Calculated properties

Q: What does r²SCAN with HSE06 band edges give for a Nb_Y center in YAl3N4 [Cm] (ordered alloy, chemical potentials referenced to the elemental phases) (remark: not checked against measurements)?
A: The energy of defect formation with the Fermi level at the gap centre is -0.24 eV and the favoured charge state with the Fermi energy at the middle of the band gap is 2 e.

Q: What does r²SCAN+rVV10 give for a Cl atom (in Cl3Ti; bonded to Ti, and to Pt of the surface; one of 2 alike) of the adsorbed product of the step TiCl4 → TiCl3* + Cl* on pristine Pt(111) (coverage = 0.94/nm2) (remark: the program warned about the relaxation's electronic state; the product may have lower forms)?
A: The bond distance R(Cl–Ti) is 2.26 Å, the length of the Cl-Pt bond to the substrate is 2.64 Å and the height along the surface normal, measured from the adsorbate-free slab's topmost heavy atom is 2.7 Å.

Q: What does PBEsol give for polar Pca2₁ HfO2 containing Y on 6.25% of cation sites together with compensating O-site vacancies on 1.56% of O sites (film orientation (111), biaxial strain 0%, one Hf30Y2O63 SQS, switching path: uniform, via Pbcm, oxygen through the cation planes) (remark: the same calculation in r2SCAN+rVV10 missed its lab check; real films switch at far lower fields)?
A: The intrinsic coercive field from the maximum slope of the switching path, forward is 19.3 MV/cm and the intrinsic coercive field for backward switching, from the steepest slope of the energy path is 18.6 MV/cm.

Q: What does LAK on r²SCAN geometries give for Si (Fd-3m) with Zn on 3.12% of the Si sites (1.5×10²¹ cm⁻³) (periodic array of neutral dopants, at the undoped r2SCAN lattice, no spin-orbit coupling) (remark: not checked against measurements)?
A: The EV − EF (undoped host with the same number of holes in jellium) is 0.589 eV.

Task: estimate the r²SCAN+rVV10//rev-vdW-DF2 result for the surface reaction SiH3CH3* → SiH2CH3* + H* on silicon-terminated Mo3Si(110) precovered with 7.4 CH3/nm² (cell cross-section 1.35 nm^2) (remark: the same calculation in rev-vdW-DF2 missed its lab check on clean surfaces' barriers; the layer rearranges into a lower form than its reference; the layer has a lower arrangement that the search missed; the layer rearranges into a higher form than its reference, and a lower one may exist).
Answer: reverse reaction barrier with respect to separately adsorbed products 0.69 eV

Task: estimate the HSE06 result for the (Si_i + Bi_Si) complex in diamond cubic silicon [Fd-3m] (charge 0, spin 1/2, about Cs symmetry, nucleus: Si with 4 Si at 2.33 to 2.37 Å, 5.27 Å from the atom with the most spin, mean of 2 alike) (remark: the isotropic part lacks core polarization).
Answer: smallest-magnitude principal value of the ²⁹Si hyperfine tensor -20.8 MHz, ²⁹Si A-tensor principal component of second-largest magnitude -21.0 MHz and ²⁹Si principal hyperfine coupling constant of largest magnitude -25.5 MHz

Q: What does r²SCAN+rVV10 give for a shorted capacitor of wurtzite ZnO (0001) between N-ended VN(111) electrodes (8 cation planes thick, rock-salt VN strained to fit the film, abrupt single-domain model) (remark: not checked against measurements; an electrode reconstructed; a band edge is near the Fermi level in r2SCAN+rVV10, so carriers may spill into the film)?
A: The electric field across the film thickness (negative when opposing the polarisation) is -4.1 MV/cm.

Task: estimate the r²SCAN on HSE06 geometries result for the (B_N + Al_B) complex in hexagonal boron nitride (at the measured lattice, charge -1, spin 1/2, about Cs symmetry, nucleus: N with 2 B at 1.41 Å and 1 Al at 1.77 Å, 3.13 Å from the atom with the most spin, mean of 2 alike) (remark: in a test radical the isotropic part was over 25% off the all-electron value).
Answer: ¹⁴N isotropic hyperfine coupling constant 5.46 MHz and ¹⁴N anisotropic hyperfine constant b (A∥ = a + 2b) 1.02 MHz

Task: estimate the r²SCAN+rVV10 result for the reaction SiH3(NiPr2) → SiH3* + NiPr2* (dissociative adsorption) on Mo(110), with half a layer of O in threefold hollows (2×1) (1.12 nm² cell) (remark: not checked against measurements).
Answer: ΔE_ads before reaction (negative if bound) -0.71 eV, reaction energy ΔE, separated reactants → product -0.38 eV and reaction energy ΔE, separated reactants → product, at the most favorable site found -1.39 eV

Task: estimate the DD-RSH-CAM result for a P_Mg center in ordered Mg0.25Zn0.75Se [P-43m] (ordered alloy).
Answer: ZPL energy for hole capture by the 0 charge state 2.11 eV, reorganization energy for hole capture by the q = 0 defect 1.04 eV, average phonon energy ⟨ħω⟩ for hole trapping at a defect of charge 0 19 meV, Huang–Rhys factor S (lower bound, hole capture, q = 0) 54.5, crossing-point barrier for nonradiative multiphonon hole capture by the center in charge state 0 0.28 eV and Eem (radiative h⁺ capture, initial charge 0) 1.08 eV

Q: What does RPBE//rev-vdW-DF2 give for the reaction Co(CO)3(NO)* + O* → Co(CO)2(NO)* + CO2* on Co(0001) (remark: this method puts whole depositions too far uphill; a ligand is bound by another atom than usual)?
A: The energy of reaction with all species adsorbed separately is 0.36 eV.

Q: What does transition-state theory on RPBE with r²SCAN+rVV10's prefactor give for a lone Ti ad-atom on Au(111) (remark: the same calculation in r2SCAN+rVV10 missed its lab check on barriers; the adatom is metastable, as it's lower once it enters or rearranges the surface; the prefactor is assumed, and may be tenfold off)?
A: The surface exchange rate per path for the adatom at 25 °C is 3e+10 s⁻¹ and the surface exchange rate per path for the adatom at 100 °C is 7.5e+10 s⁻¹.

Q: What does rev-vdW-DF2//r²SCAN+rVV10 give for the reaction F* + H* → HF(g) (recombinative desorption) at two neighbouring top atoms (Ge-F and Ge-H) on H/Si(111) surface, H-covered everywhere but the reaction site (periodic surface cell, 1.15 nm²) (remark: not checked against measurements; a state with two lone dangling bonds may have a lower, spin-polarized form)?
A: The reaction energy with products at infinite separation is 2.02 eV, the ΔE(ads. products), pre-desorption reaction energy is 1.46 eV and the desorption energy of the gas-phase product is 0.56 eV.

Q: What does r²SCAN with semicore states give for an O atom (bonded to 1 In and 3 Zn at 1.94 to 2.17 Å) in a-InGaZnO (In:Ga:Zn = 1:3:2) (quenched structure 8, no defects) (remark: such values missed their lab check; a learned potential made the glass)?
A: The ¹⁷O quadrupolar coupling constant C_Q is -2.65 MHz.

Task: estimate the optB88-vdW//rev-vdW-DF2 result for loss of SiH3 from adsorbed SiH3N(CH3)2, giving N(CH3)2* and SiH3*, on Si-terminated CoSi2(111) already carrying 1.8 PF3 per nm² (cell cross-section 1.12 nm^2) (remark: the same calculation in rev-vdW-DF2 missed its lab check on clean surfaces' barriers; a lower path may have been missed; any barrier to entering the layer is left out).
Answer: saddle-point energy with respect to the gaseous reactant -0.52 eV

Q: What does HISS give for a C_O center in monoclinic zirconia [P21/c] (on O bonded to 4 Zr at 2.21 Å on average, magnetization 1 μB per cell at charge -1 and 0 μB per cell at charge -2) (remark: one charge is never the lowest (negative U); the host also self-traps holes; such values missed their lab check)?
A: The photoluminescence linewidth at 0 K for recombination of a valence-band hole with the defect in charge state -2 is 0.54 eV.

Q: What does LAK on r²SCAN geometries give for an O atom (bonded to 3 In at 2.03 to 2.11 Å) in amorphous In-Ga-Zn oxide (In:Ga:Zn = 4:1:1) (defect-free, quenched sample 7) (remark: such values missed their lab check; a learned potential made the glass)?
A: The ¹⁷O quadrupolar coupling constant C_Q is 4.25 MHz.

Task: estimate the harmonic transition-state theory on optB88-vdW//rev-vdW-DF2 result for the surface reaction Ta(CH3)3(NH2)Cl2(ads) + H(ads) → Ta(CH3)2(NH2)Cl2(ads) + CH4(ads) on N-terminated ε-TaN(10-11) (remark: the same calculation in rev-vdW-DF2 missed its lab check on barriers; a bond is so stretched that an adsorbate may be little more than its pieces; the barrier may be far too high, as the path may not begin at the reactant's lowest pose; the path may not begin at the reactant's pose; no saddle, as the path falls straight to the products).
Answer: log10(k_rev/s⁻¹) at 300 °C, per site at unit coverages -10.6

Q: What does CCSD(T)//ωB97X-D3(BJ) give for the gas-phase protolysis SiH(N(CH3)2)(NH2)2 + NH3 → Si(N(CH3)2)(NH2)3 + H2?
A: The enthalpy of reaction at 298 K is -59.3 kJ mol⁻¹.

Q: What does transition-state theory with Eckart tunneling on ωB97M-V//ωB97X-D3(BJ) give for the gas-phase protolysis Ir(EtCp)(CO)2 + HCOOH → Ir(HCOO)(CO)2 + EtCpH (EtCpH: 1-ethylcyclopentadiene) (remark: this method missed its lab check on rates; part of the path wasn't followed, so the barrier may be higher)?
A: The log10(k∞/k_coll) at 100 °C is -19.5, the log10(k∞/k_coll) at 200 °C is -16.7, the log10(k∞/k_coll) at 300 °C is -14.9 and the log10(k∞/k_coll) at 400 °C is -13.5.

Task: estimate the HSE06 result for an O vacancy close to the o-HfO2(100)/a-SiO2 heterointerface (site 1.8 Å deep in the orthorhombic HfO2 layer from interface 1, bound to 3 Hf atoms) (remark: one site in one model).
Answer: net spin moment, q = -1 1 Bohr magnetons, shortest Hf···Hf separation across the vacancy, charge state -1 3.50 Å and largest atomic Hirshfeld spin population, on Hf, charge state -1 0.21 Bohr magnetons

Task: estimate the ωB97X-D3(BJ) result for the gas-phase ligand-exchange TS for TiI4 + Ga(CH3)3 → Ti(CH3)I3 + Ga(CH3)2I (step 2 of 2 on the singlet surface).
Answer: r(Ti–I) of the scissile bond 2.90 Å, Ti-I MBO (bond broken on reaction) 0.53, r(Ga–C) of the scissile bond 2.67 Å, Ga-C MBO (bond broken on reaction) 0.14, r(Ti–C) for the bond made in the reaction 2.11 Å and Ti-C MBO (bond formed on reaction) 1.07

Q: What does LAK on r²SCAN geometries give for an O atom (bonded to 3 Ga; 3.68 Å from the defect) at an O vacancy (charge +2; the missing O was bonded to 3 Ga; nearest metals Ga at 2.0 Å, Ga at 2.2 Å, Ga at 2.3 Å, Ga at 3.2 Å and In at 3.5 Å) in amorphous In-Ga oxide (In:Ga = 1:1) (remark: such values missed their lab check; a learned potential made the glass)?
A: The ¹⁷O quadrupolar coupling constant C_Q is 4.89 MHz.

Q: What does RPBE//r²SCAN+rVV10 give for Ge(110) bearing one H per top Ge atom, following adsorption of 4.4 HCl per nm² (1.36 nm^2 surface supercell) (remark: a rebuilt layer, which a real surface needn't reach; r2SCAN+rVV10 missed its lab check on level shifts)?
A: The vacuum level offset between the modified and unmodified surfaces (modified minus unmodified), referenced to the bulk-like region of the slab is 0.96 eV.

Task: estimate the ωB97X-D3(BJ) result for gaseous LaCp2(SH) (name: bis(cyclopentadienyl)(sulfanyl)lanthanum).
Answer: E_ZPE 4.812 eV

Task: estimate the r²SCAN on r²SCAN+rVV10 geometries result for the reaction Si-O + HBr → Si-Br + H-O of one molecule with one Si-O bond in Si36O75H6 model of amorphous SiO2 with a 1:6 OH-to-Si ratio (search over bonds of this kind, lowest result) (remark: the same calculation in r2SCAN+rVV10 missed its lab check on reaction energies; the glass is a bond-switching model).
Answer: reaction energy ΔE referenced to the isolated molecule and the bare glass, negative if favorable 0.20 eV

Task: estimate the transition-state theory on RPBE with PBEsol's prefactor result for V/Ru(10-10) (single adatom) (remark: the same calculation in r2SCAN+rVV10 missed its lab check on barriers; the slab's magnetism may be an artefact).
Answer: Γ_hop per path in the second easiest direction at 25 °C 0.15 s⁻¹, Γ_hop per path in the second easiest direction at 100 °C 63 s⁻¹, Γ_hop per path in the second easiest direction at 250 °C 62000 s⁻¹ and Γ_hop per path in the second easiest direction at 400 °C 2.9e+06 s⁻¹

Task: estimate the r²SCAN ΔSCF result for an O atom (bonded to 2 Zr at 2.13 to 2.23 Å and 2 Hf at 2.16 to 2.23 Å; 2.8 Å from the defect's centre; 4.1 Å into the orthorhombic Hf0.5Zr0.5O2 from the electrode's outer plane that the polarization points towards) at interstitial F (2.5 Å into the orthorhombic Hf0.5Zr0.5O2 from the electrode's outer plane that the polarization points towards) in a stack of orthorhombic Hf0.5Zr0.5O2 between W(001) electrodes with 6.0 more O per nm² (remark: atoms' shifts narrowly missed their lab check; one small model of the interface; the stack has a lower, rebuilt form; includes a wider rearrangement of the stack; the oxide's binding energies are probably too high).
Answer: O 1s BE (vs. EF, calibrated to one measured line) 530.94 eV

Task: estimate the HSE06-D3(BJ)//r²SCAN+rVV10 result for a neutral Ge atom on C's site in clean diamond(001)-2×1 (1.01 nm² cell) (remark: r2SCAN+rVV10 missed its lab check; its electronic state is in doubt).
Answer: segregation energy from the ninth to the second atomic layer, negative if favourable -3.04 eV and E_seg, 9th → 3rd layer, between dimer rows (negative if favorable) -2.52 eV

Task: estimate the PBEsol result for the band of the bend of OH bonded to two Hf (the 2nd highest in wavenumber of 4 such; 2 modes per cell) at the reacting site after the step (O)2HfCl2* + H2O → (O)2HfCl(OH)* + HCl (earlier: HfCl4 binds at O-H and loses Cl as HCl, then the grafted group loses Cl as HCl to another O-H) on hydroxylated monoclinic HfO2(-111), with 2.3 terminal OH and 2.3 bridging OH per nm² (1.3 nm² cell) (remark: not checked against measurements; the product may have lower forms).
Answer: IR band intensity per simulation cell (electric field along the surface normal) 40 km/mol

Q: What does rev-vdW-DF2 give for CH2CN adsorbed on the Al/Ru-terminated RuAl(110) surface (remark: this method missed its lab check)?
A: The formation energy relative to CH4(g), NH3(g) and H2(g) is 2.31 eV.

Q: What does PBEsol ΔSCF on r²SCAN+rVV10 geometries give for a Cl atom (in ClZr; bonded to Zr) of the adsorbed product of the step O-H* + (O)2ZrCl2* → (O)3ZrCl* + HCl (earlier: ZrCl4 binds at O-H and loses Cl as HCl, then the grafted group loses Cl as HCl to another O-H) on hydroxylated α-Al2O3 (0001) facet with bridge-bonded OH at a surface concentration of 15.3/nm² (coverage = 0.73/nm2) (remark: not checked against measurements; the product may have lower forms)?
A: The chemical shift ΔEb of the chlorine 2p3/2 binding energy relative to chlorine bonded to zirconium in ZrCl4 vapour is -3.18 eV.